Crystal & Symmetry & Functional & ΔEf [eV per atom] \\
\hline
K2Ta3Re3Se6 & P-6 & r2SCAN+rVV10 & -0.75 \\
FeMnGd4Cl2 & P3m1, trigonal & PBE & -0.78 \\
BiAgO2 & C2/m, monoclinic & r²SCAN & -0.81 \\
ScY3O6 & P21/m, monoclinic & r²SCAN & -3.80 \\
LaRb3Br6 & R-3c, rhombohedral & r2SCAN+rVV10 & -2.10 \\
Ni3Ca4Ge12 & P4mm, tetragonal & r²SCAN & -0.37 \\
TaLaO4 & P21/m, monoclinic & HSE06 & -3.23 \\
PbIn2Te4 & P-3m1 & r2SCAN+rVV10 & -0.38 \\